First-principles data

Calculations on a (110) slab of cubic ZnGa6PbAs8 [F-43m] with r²SCAN yield a work function of 5.15 eV.
Calculations on the (105) surface of Cr3Mn2 [I4/mmm] with r2SCAN+rVV10 yield a work function of 4.72 eV.
With r²SCAN, we obtain for a (111) slab of cubic RhCuZn2 [Fm-3m] a work function of 4.43 eV.
Calculations on a (0001) slab of trigonal Ir9Te2 [P-31m] with r²SCAN yield a work function of 4.33 eV.
With r²SCAN, we obtain for a (110) slab of orthorhombic TmB12C2 [Imma] a work function of 4.43 eV.
With r²SCAN, we obtain for a (10-1) slab of monoclinic LiPt2Al [P21] a work function of 3.40 eV.
Calculations on a (111) slab of tetragonal V3O4 [I4/mmm] with r²SCAN yield a work function of 4.42 eV.
With r²SCAN, we obtain for a (001) slab of tetragonal FeThN2 [P4/mmm] a work function of 1.83 eV.
Calculations on a (041) slab of orthorhombic NiZnP2 [Cmcm] (ISPIN = 1) with r²SCAN yield a work function of 4.98 eV.
Calculations on the (100) surface of MnFeB [C2/m] with r²SCAN yield a work function of 3.92 eV.
With r²SCAN, we obtain for a (001) slab of tetragonal CaMn2Ge2H [P4/mmm] a work function of 3.02 eV.
Calculations on the (112) surface of FeSn2 [I4/mcm] with r²SCAN yield a work function of 4.22 eV.
Calculations on a (201) slab of tetragonal ScFeC [P42/mmc] with r²SCAN yield a work function of 3.40 eV.
Calculations on a (210) slab of cubic VGe [P213] with r²SCAN yield a work function of 4.47 eV.
Calculations on a (301) slab of tetragonal Tb2CdGe2 [P4/mbm] with r²SCAN yield a work function of 3.63 eV.
Calculations on a (104) slab of tetragonal V4MnFe3 [P4/mmm] with r²SCAN yield a work function of 4.62 eV.